SrCaCoMoO6 [No. 82] / r2SCAN+rVV10 / magnetic moment 0.30 μB per atom
CeAgSi2 [No. 63] / DFT (r2SCAN) / magnetic moment 0.21 μB per atom